{"formula": "adsorbed layer of C atoms on Si-terminated TaSi2(10-12)", "case": "surface cell area 1.53 nm²", "xc": "rev-vdW-DF2", "remark": "the surface itself rearranges", "work function at a coverage of 0.7 per nm² [eV]": 4.94, "mean net charge per adsorbate from Bader analysis, coverage 0.7 per nm² [e]": -1.65, "work function at a coverage of 2.0 per nm² [eV]": 4.91, "mean net charge per adsorbate from Bader analysis, coverage 2.0 per nm² [e]": -1.90, "work function at a coverage of 3.9 per nm² [eV]": 4.97, "mean net charge per adsorbate from Bader analysis, coverage 3.9 per nm² [e]": -2.02}
{"formula": "CCNH2(ads) on NiSi(111) with Ni/Si termination", "xc": "optB88-vdW//rev-vdW-DF2", "remark": "the same calculation in rev-vdW-DF2 missed its lab check", "reaction energy to form it from the gases CH4, NH3 and H2 [eV]": 2.82}
{"formula": "gas-phase dissociative electron attachment e⁻ + Mo(EtCp) → Mo⁻ + EtCp", "xc": "B2GP-PLYP-D3(BJ)//ωB97X-D3(BJ)", "remark": "not checked against measurements", "Eth (thermochemical, 0 K) [eV]": 1.84}
{"formula": "dissociative ionization of gaseous V(SH)3 to V(SH)2⁺ + SH + 2e⁻ by electron impact", "xc": "r2SCAN-D4//ωB97X-D3(BJ)", "remark": "not checked against measurements", "Eth (thermochemical, 0 K) [eV]": 10.92}
{"formula": "monoclinic Al8Mo3", "sg": "C2/m", "case": "point defect V_Mo, mirror-plane site (m), 4 equivalent positions per conventional cell with β = 101°", "xc": "PBEsol + dilute-defect thermodynamics", "remark": "the same calculation in r2SCAN missed its lab check on diffusion in compounds", "effective formation energy at 300 °C in the stoichiometric crystal [eV]": 2.01, "effective defect formation energy E_f,eff from the local Arrhenius slope of concentration at 300 °C, off-stoichiometric with 0.2 at.% excess Al [eV]": 0.67, "effective defect formation energy E_f,eff from the local Arrhenius slope of concentration at 300 °C, off-stoichiometric with 0.2 at.% excess Mo [eV]": 3.25}
{"formula": "isolated neutral Si–Mn atom pair", "case": "energetically lowest electronic state obtained", "xc": "scalar-relativistic r2SCAN", "ΔE from the lowest to the next-lowest electronic configuration found at R = 0.8 Å [eV]": 0.17, "ΔE from the lowest to the next-lowest electronic configuration found at R = 0.9 Å [eV]": 0.25, "ΔE from the lowest to the next-lowest electronic configuration found at R = 1 Å [eV]": 0.01, "ΔE from the lowest to the next-lowest electronic configuration found at R = 1.1 Å [eV]": 0.38, "ΔE from the lowest to the next-lowest electronic configuration found at R = 1.2 Å [eV]": 0.05, "ΔE from the lowest to the next-lowest electronic configuration found at R = 1.3 Å [eV]": 0.20}
{"formula": "clean W(110) vs. amorphous SiO2 with 4.1 OH/nm²", "case": "initial uptake of MoCl5 after the inhibitor pentanenitrile (100 Pa; a full layer wherever it stays), p_precursor = 10 Pa", "xc": "transition-state theory on optB88-vdW//r2SCAN+rVV10 (no better than guessing on published processes)", "remark": "r2SCAN+rVV10 missed its lab check on sticking probabilities; first steps on ideal surfaces, not a film's selectivity; one patch of a glass that a learned potential made; the limits are for a further step that takes 1 s or no time; the slab has a lower form; this approach missed its lab check on selectivity; uptake on SiO2 may be too low; uptake on W(110) is rough", "lower limit of log10 r_uptake(W(110)) − log10 r_uptake(SiO2) at 400 °C": -3.9, "lower limit of log10 r_uptake(W(110)) − log10 r_uptake(SiO2) at 550 °C": -5.8, "log10(uptake rate on W(110) / uptake rate on SiO2) at 400 °C, upper limit": 0.4, "log10(uptake rate on W(110) / uptake rate on SiO2) at 550 °C, upper limit": 1.0}
{"formula": "Sr,W-codoped polar orthorhombic ZrO2 (Pca2₁) with 3.12% Sr and 3.12% W on the cation sites", "case": "unstressed, disorder represented by a single Zr30SrWO64 quasirandom cell", "xc": "DFT-HSE06", "remark": "not checked against measurements", "VRH bulk modulus [GPa]": 170, "shear modulus G (VRH) [GPa]": 97}